Formula & Symmetry & Method & Formation enthalpy [eV per atom] & lab value \\
\hline
Sr$_{2}$RhO$_{3}$ & Immm & r²SCAN+rVV10 & -2.35 & - \\
Pd5Ag2Sb & I4/mmm & r²SCAN & -0.25 & - \\
CaAl$_{2}$O$_{4}$ & Fd-3m & r²SCAN & -3.18 & CaAl2O4 (P21/c): formation enthalpy -560 kcal/mol, or -3.47 eV/atom (298 K) \\
Bi2GeO5 & Pnma & r²SCAN+rVV10 & -1.50 & - \\
Nb$_{5}$Se$_{8}$ & C2/m & LDA & -0.94 & - \\
HfZnAl2 & P4/mmm & r²SCAN+rVV10 & -0.42 & - \\
MgHg$_{2}$CdTe$_{4}$ & I-42m & HSE06 & -0.54 & - \\
Ag$_{2}$CdSiSe$_{3}$S & Pc & r²SCAN & -0.49 & - \\
Hf$_{2}$SnSb$_{3}$ & P2$_{1}$/m & r²SCAN+rVV10 & -0.45 & - \\
Ag2ZnSnTe4 & I-4 & HSE06 & -0.34 & - \\
YZrB$_{4}$ & P6/mmm & r²SCAN & -0.85 & - \\
BiCrO3 & Pnma & r²SCAN+U & -1.85 & - \\
La$_{4}$Bi$_{2}$Te & I4/mmm & PBEsol & -1.09 & - \\
RbAg$_{2}$AsS$_{4}$ & I-42m & r²SCAN+rVV10 & -0.46 & - \\
BaMn$_{2}$P$_{2}$ & I4/mmm & r²SCAN & -1.05 & - \\
La4SbTe7 & P-4m2 & r²SCAN+rVV10 & -1.61 & - \\